First-principles data

According to r²SCAN, Ba2SrFeSn2O9 (P3m1) has a density of states within about 0.4 eV of the Fermi level of 0.096 states/eV per atom, a spin polarisation near the Fermi level of 96.07 % and a largest spin moment on one atom of 3.444 μB. According to GGA-PBEsol, Be17Ta2 (R-3m) has a density of states within about 0.4 eV of the Fermi level of 0.174 states/eV per atom.